Computed values

We ran LDA on a 2D SnSiSeTe sheet with the SnS prototype structure, Si and Te on the upper face and Sn and Se on the lower face (geometry optimization started from a polar phase) (remark: not checked against measurements; another form is lower than the polar one) and found that its effective charge of a metal atom over its polar displacement is 7.2 e.

We ran PBEsol on a 2D SiGeSeTe sheet with the SnS prototype structure, Si and Te on the upper face and Ge and Se on the lower face (geometry optimization started from a polar phase) (remark: not checked against measurements; another form is lower than the polar one) and found that its effective charge of a metal atom over its polar displacement is 7.1 e.

When NbOI2-type NbOClBr monolayer, Cl above / Br below (geometry optimization started from a polar phase) is calculated with LDA (remark: not checked against measurements), the effective charge of a metal atom over its polar displacement is 10.8 e.